Calculated properties

Ti2CN (P4/nmm, No. 129) by DFT (r2SCAN) => volume 9.8 Å³ per atom
SnMoAs22Te12Se24 (P1) by r²SCAN+rVV10 => volume 26.1 Å³ per atom
SrZnSe2 (Pnma) by DFT (r2SCAN) => volume 26.0 Å³ per atom
ordered Cd0.125Zn0.875P2 (Pc, No. 7) by r²SCAN+rVV10 => volume 19.9 Å³ per atom
RhPt5Ge2 (P21/m, No. 11) by DFT (r2SCAN) => volume 15.1 Å³ per atom
CuTiS2 (R3m, No. 160) by optB86b-vdW => volume 16.2 Å³ per atom
Li3PtCu5Sn3 (Cmc21, No. 36) by DFT (r2SCAN) => volume 15.3 Å³ per atom
Cu2AuZn3 (Immm) by DFT (r2SCAN) => volume 13.6 Å³ per atom